1. alpha-gallium(III) nitride, Ga vacancy complexed with Al incorporated on the Ga sublattice (V(Ga)–Al(Ga)), charge 0, spin 3/2, about Cs symmetry, nucleus: N with 3 Ga at 1.92 to 1.93 Å, with the most spin, mean of 2 alike: r2SCAN on HSE06 geometries CQ(¹⁴N) 2.97 MHz, N↑ − N↓ in the atom's Voronoi cell 0.681 electrons
2. wurtzite aluminum nitride (space group P6_3mc, No. 186), Ge incorporated on the N sublattice (Ge(N)), charge +1, spin 1, about Cs symmetry, nucleus: N with 4 Al at 1.88 to 1.91 Å, 3.24 Å from the atom with the most spin: r2SCAN on HSE06 geometries CQ(¹⁴N) 0.35 MHz, N↑ − N↓ in the atom's Voronoi cell 0.053 electrons